## PbSi5Ge4C2 [Cm], (001) in-plane biaxial strain of +0.5%
DFT (PBEsol) results
density of states within about 0.4 eV of the Fermi energy: 0.131 states/eV per atom
strain-induced change in total energy: 0.526 meV per atom
direction-averaged in-plane stress σip (positive for tension): 0.954 GPa